Calculated properties

[r2SCAN with HSE06 band edges] Sr2GaSbO6 (I4/m), Ga on Sr's site, in the growth that favours it most (remark: further charges may be stable): ΔHf (EF = E_VBM + Eg/2) = 2.23 eV
[r2SCAN with HSE06 band edges] tetragonal BaGe2P2 (P4_2mc, #105), Si-on-P substitution (Si_P), in the growth that favours it most: ΔHf (EF = E_VBM + Eg/2) = 1.80 eV